Calculated properties

When Si_W substitutional defect at the coincidence-site interface of tetragonal-phase WSi2(110) and N-terminated TiN(111) (single antisite per 0.71 nm², domain-matched 4:9 in surface cells, rotated 0.2°, residual strain of 1.2% and 0.4% in the TiN) is calculated with DFT (PBEsol) (remark: not checked against measurements; an idealized interface, with no sites tried inside the TiN; the antisite atom relaxes over 1 Å off that site), the minimum segregation energy over all sites, relative to a substitutional site in bulk WSi2 (negative if bound) is -4.92 eV.

When substitutional C on the Si sublattice at the (211) twin boundary in C11b WSi2 (solute on the Si site 1.1 Å away from the interface plane, boundary area of 0.85 nm² per solute atom) is calculated with r2SCAN meta-GGA (remark: not checked against measurements; the solute relaxes over 1 Å off that site), the solute segregation energy, referenced to a substitutional site in bulk WSi2 (negative values favour segregation) is -0.23 eV.